First-principles data

Calculations on MoCl2I⁺ formation from gas-phase MoCl3I (e⁻ + MoCl3I → MoCl2I⁺ + Cl + 2e⁻) with ωB97M-V//ωB97X-D3(BJ) (remark: not checked against measurements) yield a thermochemical reaction threshold ΔE(0 K) of 12.19 eV.
Calculations on the gas-phase ion-pair formation e⁻ + SnMeF3 → SnF3⁻ + CH3⁺ + e⁻ with ωB97M-V//ωB97X-D3(BJ) (remark: not checked against measurements) yield a thermochemical reaction threshold ΔE(0 K) of 8.65 eV.
With PBE0-D3(BJ)//ωB97X-D3(BJ), we obtain for F⁻ production by DEA to gas-phase SbO2F with SbO2 as the neutral fragment (remark: not checked against measurements) a thermochemical reaction threshold ΔE(0 K) of 0.29 eV.
With PBE0-D3(BJ)//ωB97X-D3(BJ), we obtain for the gas-phase dissociative electron attachment e⁻ + BBr3(SMe2) → BBr3⁻ + Me2S (remark: not checked against measurements) a thermochemical reaction threshold ΔE(0 K) of -0.04 eV.
With PBE0-D3(BJ)//ωB97X-D3(BJ), we obtain for the gas-phase ion-pair formation e⁻ + AlMe(iBu) → AlMe⁺ + iBu⁻ + e⁻ (remark: not checked against measurements) a thermochemical reaction threshold ΔE(0 K) of 9.52 eV.
Calculations on the gas-phase dissociative electron attachment e⁻ + In(OMe)2 → In(OMe)⁻ + OCH3 with CCSD(T)//ωB97X-D3(BJ) (remark: not checked against measurements) yield a thermochemical reaction threshold ΔE(0 K) of 0.99 eV.
Calculations on gas-phase CO⁺ formation via e⁻ + W(CO)4(PF3) → W(CO)3(PF3) + CO⁺ + 2e⁻ with r2SCAN-D4//ωB97X-D3(BJ) (remark: not checked against measurements) yield a thermochemical reaction threshold ΔE(0 K) of 15.98 eV.
With r2SCAN-D4//ωB97X-D3(BJ), we obtain for the gas-phase dissociative electron attachment e⁻ + NiH(acac) → NiH + acac⁻ (acac: acetylacetonato) (remark: not checked against measurements) a thermochemical reaction threshold ΔE(0 K) of 1.14 eV.
With PBE0-D3(BJ)//ωB97X-D3(BJ), we obtain for the gas-phase dissociative ionization e⁻ + InH2(OEt) → InH(OEt)⁺ + H + 2 e⁻ (remark: not checked against measurements) a thermochemical reaction threshold ΔE(0 K) of 9.60 eV.
Calculations on the gas-phase dissociative ionization e⁻ + Zr(NH2)3(NMe2) → Zr(NH2)3 + NMe2⁺ + 2 e⁻ with ωB97M-V//ωB97X-D3(BJ) (remark: not checked against measurements; a ground state's spin is unsure; the ion is taken intact, though it has a lower isomer) yield a thermochemical reaction threshold ΔE(0 K) of 12.55 eV.
Calculations on the gas-phase dissociative electron attachment e⁻ + MgCpBr → MgCp + Br⁻ with PBE0-D3(BJ)//ωB97X-D3(BJ) (remark: not checked against measurements) yield a thermochemical reaction threshold ΔE(0 K) of 0.93 eV.
Calculations on the gas-phase dissociative electron attachment e⁻ + Mo(iPrCp)H2 → MoH2⁻ + iPrCp with B2GP-PLYP-D3(BJ)//ωB97X-D3(BJ) (remark: not checked against measurements) yield a thermochemical reaction threshold ΔE(0 K) of 2.74 eV.
Calculations on the gas-phase dissociative electron attachment e⁻ + GaMe2(AsH3) → GaMe(AsH3) + CH3⁻ with CCSD(T)//ωB97X-D3(BJ) (remark: not checked against measurements) yield a thermochemical reaction threshold ΔE(0 K) of 1.44 eV.
Calculations on the gas-phase dissociative electron attachment e⁻ + SnF4(thf) → SnF3(thf) + F⁻ (thf: tetrahydrofuran) with r2SCAN-D4//ωB97X-D3(BJ) (remark: not checked against measurements) yield a thermochemical reaction threshold ΔE(0 K) of 1.48 eV.
Calculations on the gas-phase DEA reaction SiH2BrI + e⁻ → SiH2Br⁻ + I with ωB97M-V//ωB97X-D3(BJ) (remark: not checked against measurements) yield a thermochemical reaction threshold ΔE(0 K) of 1.03 eV.
Calculations on the gas-phase DEA reaction TaClBr2 + e⁻ → TaClBr⁻ + Br with r2SCAN-D4//ωB97X-D3(BJ) (remark: not checked against measurements; a ground state's spin is unsure) yield a thermochemical reaction threshold ΔE(0 K) of 2.93 eV.